First-principles data

Task: estimate the r2SCAN meta-GGA result for Pt (Fm-3m) (under (001)[110] shear, all other stress components relaxed) (remark: not checked against measurements; a lower, probably false magnetic state was set aside; sensitive to the electronic smearing; in r2SCAN an instability sets in before the peak).
Answer: engineering shear strain at peak shear stress 14 %

Task: estimate the PBEsol on HSE06 geometries result for the silicon–lithium complex (Si_Ga–Li_Zn) in Ga1 In1 O4 Zn1 (P2/m) (Ga and Zn ordered in rows, charge +1, spin 1/2, about C1 symmetry, nucleus: Ga with 5 O at 1.87 to 2.08 Å, 1.92 Å from the atom with the most spin).
Answer: C_Q(⁶⁹Ga) 7.40 MHz and local spin population from Voronoi analysis -0.008 electrons

Q: What does PBE0-D3(BJ)//ωB97X-D3(BJ) give for the gas-phase dissociative ionization e⁻ + SiCl(OEt) → Si(OEt)⁺ + Cl + 2 e⁻ (remark: not checked against measurements)?
A: The 0 K thermochemical threshold energy is 10.83 eV.

Task: estimate the LAK on r2SCAN geometries result for an In atom (bonded to 6 O at 2.11 to 2.35 Å) in non-crystalline In–Ga–Zn oxide with [In]:[Ga]:[Zn] = 1:2:1 (melt-quench model no. 1, without defects) (remark: such values missed their lab check, which had only other elements; a learned potential made the glass).
Answer: ¹¹⁵In nuclear quadrupole coupling constant (C_Q) 204 MHz

Task: estimate the r2SCAN+rVV10 result for a free-standing (01-11) film of 4 cation layers cut from hexagonal (P-3m1) La2O3 (Miller indices referred to a 3.9 × 3.9 × 6.1 Å cell, clean surface) (remark: not checked against measurements; the k-mesh can miss a band edge).
Answer: energy from the valence band maximum to the vacuum level (average of both surfaces) 5.05 eV, E_vac − E_CBM averaged over both faces 1.21 eV and calculated energy gap (counting any surface states) 3.84 eV

Q: What does harmonic transition-state theory on RPBE//rev-vdW-DF2 give for loss of hydrogen to the surface, cyclo[CCHCHCHCHCH]* → cyclo[CCCHCHCHCH]* + H*, on Ru/Si-terminated CsCl-type RuSi(110)?
A: The log10(k_f/s⁻¹) at 200 °C is 6.7, the log10(k_f/s⁻¹) at 300 °C is 7.9, the log10(k_f/s⁻¹) at 400 °C is 8.7 and the lg(k_rev/s⁻¹) at 300 °C, site-normalised, unit coverages is 9.1.

Task: estimate the HSE06-D3(BJ)//r2SCAN+rVV10 result for the reaction O-H* + Hf(NMe2)4 → O-Hf(NMe2)3* + HNMe2 (Hf(NMe2)4 = tetrakis(dimethylamido)hafnium) on hydroxylated monoclinic ZrO2(-111), with 4.5 bridging OH per nm² (1.33 nm² cell) (remark: not checked against measurements; the gaseous product is hardly bound there).
Answer: reaction energy from the separated reactants to the adsorbed products -3.46 eV

Q: What does ωB97M-V/SMD//B3LYP-D4 give for the intermediate in the aqueous cleavage of the Si-N bond of Si(NHSiH3)2(OH)-NHSiH3 (a cluster model of silicon nitride) by water (helped by HF) (3 further explicit waters, etchant at 1 mol/L, associative path; at this point: adduct)?
A: The Wiberg bond index of the Si–N bond to the leaving group is 0.40, the charge of the central Si in Knizia's intrinsic atomic orbital scheme is 1.76 e and the partial charge on the leaving nitrogen from intrinsic atomic orbital analysis is -0.93 e.

Task: estimate the detailed balance with unit sticking on RPBE//rev-vdW-DF2 result for SiCl2 on Si-terminated TaSi2(10-12) (remark: the same calculation in rev-vdW-DF2 missed its lab check on binding energies).
Answer: log₁₀ of the desorption rate coefficient in s⁻¹ at 200 °C 3.2, log₁₀ of the desorption rate coefficient in s⁻¹ at 300 °C 5.5 and log₁₀ of the desorption rate coefficient in s⁻¹ at 400 °C 7.1

Q: What does transition-state theory on HSE06-D3(BJ)//r2SCAN+rVV10 give for the reaction [C6H5S]* + Ru(tmm)(CO)3 → [C6H5S]Ru(tmm)(CO)2* + CO (Ru(tmm)(CO)3 = tricarbonyl(trimethylenemethane)ruthenium) at a full inhibitor layer of benzenethiol (bound by PhSH + NH2* → C6H5S* + NH3; 3.4 per nm²) on a-Si3N4 surface bearing 4.3 NH2 groups and 4.3 NH groups per nm² (surface cell area 1.16 nm², p = 10 Pa) (remark: not checked against measurements; a higher saddle may lie on the way; an unconfirmed saddle; its edge-sharing tetrahedra may be unusually reactive; one patch of a glass that a learned potential made; the slab has a lower form; with estimated vibrations)?
A: The log10 of the first-order rate constant for reaction of the adsorbed species, in s⁻¹, at 250 °C is -17.0.

Task: estimate the r2SCAN-D4/SMD//B3LYP-D4 result for the splitting of the silicon model compound Si(OH)3-SiH2OH at the Si-Si bond by the OH⁻ anion in water (explicit solvation by 3 further H2O, 1 mol dm⁻³ etchant, by an associative mechanism) (remark: this method missed its lab check).
Answer: Gibbs free energy of the product complex relative to the separated reactants at 25 °C -162.8 kJ mol⁻¹

Q: What does DFT (PBEsol) give for Sn impurity at the bcc Mo Σ7 (321)[-111] symmetric tilt GB (Γ = 1/0.93 atoms/nm²) (remark: only its sign in r2SCAN was checked against measurements)?
A: The Rice-Wang change in work of separation per solute atom, solute at its most stable site on either fracture surface (negative if embrittling) is -1.79 eV.

Q: What does optB88-vdW//rev-vdW-DF2 give for the reaction TaCp(CO)2* → TaCp(CO)* + CO* on Al-terminated Al3Ta(110) (remark: the same calculation in rev-vdW-DF2 missed its lab check)?
A: The transition-state energy relative to the adsorbed reactant is 0.60 eV.

Task: estimate the r2SCAN+rVV10 result for one Nb atom on free-standing monolayer 1T-HfSe2 with one Se vacancy in the upper face (remark: this method missed its lab check).
Answer: E_ads at the most favorable site, referenced to the isolated atom, positive for binding 4.65 eV and energy change on moving one Nb atom from the bulk to its most stable site 2.11 eV

Q: What does PBE0-D3(BJ)//ωB97X-D3(BJ) give for gaseous OsO2Cl⁺ (singlet, cation of: chlorodioxoosmium)?
A: The E_el(S = 1) − E_el(S = 0) is 0.41 eV.

Task: estimate the rev-vdW-DF2//r2SCAN+rVV10 result for the etch step *Al + *F → AlF(g) (the Al is an adatom, and takes F from the terrace) on Al(111) with a terrace F density of 0.9 per nm² (cell area 1.10 nm²) (remark: not checked against measurements).
Answer: ΔE_r for forming the separated products 0.77 eV, reaction energy to the adsorbed products, before desorption -0.18 eV, desorption energy of the gaseous reaction product 0.95 eV, ΔE_rxn with the product adsorbed in its lowest-energy form found -0.44 eV and energy to desorb the gaseous product from its lowest-energy adsorbed form found 1.20 eV

Task: estimate the scalar-relativistic r2SCAN result for the isolated neutral Fe–Ru diatomic system (lowest-lying state found, unrestricted orbitals).
Answer: net number of unpaired electrons at 0.25 Å 2, net number of unpaired electrons at 0.3 Å 0.00, net number of unpaired electrons at 0.35 Å 0.00, net number of unpaired electrons at 0.4 Å 2, net number of unpaired electrons at 0.45 Å 2 and net number of unpaired electrons at 0.5 Å 2

Q: What does r2SCAN+rVV10//rev-vdW-DF2 give for CH4 on the Si-terminated PtSi(011) surface (axes b < a < c) (remark: the same calculation in rev-vdW-DF2 missed its lab check)?
A: The adsorption energy ΔE_ads (exothermic negative) is -0.15 eV.

Q: What does DD-PBE0 on HSE06 geometries give for the nitrogen–nitrogen complex (N_O–N_O) in monoclinic HfO2 (P21/c) (charge +3, spin 1/2, on the O site with 3 Hf at a mean 2.08 Å and the O site with 3 Hf at a mean 2.08 Å, about C1 symmetry, nucleus: O with 4 Hf at 2.14 to 2.26 Å, 2.98 Å from the atom with the most spin)?
A: The ¹⁷O hyperfine coupling (A_xx + A_yy + A_zz)/3 is -2.76 MHz, the anisotropic ¹⁷O hyperfine coupling constant b (A∥ = a + 2b) is -2.17 MHz, the ¹⁷O quadrupole coupling constant is -0.53 MHz and the local spin population from Voronoi analysis is 0.013 electrons.

Q: What does DD-RSH-CAM give for a nitrogen interstitial (N_i) in 2H-MoSe2?
A: The nearest-neighbour N–Se distance, charge state +1 is 1.82 angstrom, the nearest-neighbour N–Se distance, charge state 0 is 1.85 angstrom and the nearest-neighbour N–Se distance, charge state -1 is 1.85 angstrom.

Task: estimate the CCSD(T)//ωB97X-D3(BJ) result for the gas-phase electron-impact dissociative ionization e + AlH(OSiH3) → AlH⁺ + SiH3O + 2e (remark: not checked against measurements).
Answer: 0 K thermochemical threshold energy 12.64 eV

Q: What does a collision-limit estimate on r2SCAN-D4//PBE0-D3(BJ) give for the gas-phase reaction GaMe2(O2CH) → GaMe2 + O2CH (remark: not checked against measurements)?
A: The maximum possible log10 k∞ at 200 °C, k∞ in s⁻¹ is -30.4, the maximum possible log10 k∞ at 300 °C, k∞ in s⁻¹ is -21.7 and the maximum possible log10 k∞ at 400 °C, k∞ in s⁻¹ is -15.6.

Q: What does HSE06 on r2SCAN geometries give for an In atom (with a share of the trapped electrons; neighbours O at 2.10, 2.17, 2.24, 2.37 and 2.49 Å; nearest metal In at 3.07 Å; 1.82 Å from the defect) at an O vacancy holding one H (charge -1; as H on metal; the missing O was bonded to 2 In and 1 Zn; nearest metals In at 1.6 Å, In at 1.8 Å, Zn at 2.3 Å, In at 3.2 Å and In at 3.3 Å) in amorphous In-Zn oxide (In:Zn = 1:1) (remark: such values missed their lab check, which had only other elements; a learned potential made the glass; the structure isn't a minimum in HSE06; it may ionize in a larger cell; metals trap two of the electrons, and in HSE06 such forms are almost never as stable as charge +1)?
A: The ¹¹⁵In nuclear quadrupole coupling constant (C_Q) is -250 MHz and the η_Q is 0.78.

Task: estimate the r2SCAN+rVV10 result for polar orthorhombic (Pca21) Hf0.5Zr0.5O2 with Ti on 3.12% of the cation sites (at zero stress, one Zr16Hf15TiO64 SQS realization, spatially uniform switching, roles of polar and spacer layers exchanged).
Answer: average relative displacement of anions and cations on polarization reversal 0.571 angstrom and Z* of an anion averaged over its travel -1.96 e